## hydrolytic cleavage of the Si–H bond in SiH(SiH3)2-H (a cluster representing silicon) in liquid water, 1 further explicit water, in pure water, direct path with no adduct
LC-ωPBE-D3(BJ)/SMD//B3LYP-D4 results
remark: this method missed its lab check
Gibbs energy of the reactant complex relative to the separated reactants (25 °C): 19.1 kJ/mol
Gibbs energy of the transition state relative to the separated reactants (Si-O forms, Si-H breaks and 2 H transfers, 25 °C): 167.8 kJ/mol
Gibbs energy of the product complex relative to the separated reactants (25 °C): -19.7 kJ/mol

## wurtzite GaN (space group P63mc, #186), Ir on the Ga site
r2SCAN results
remark: the spin is unsure
local moment on the Ir atom (charge -1, in its PAW sphere): 1.80 μB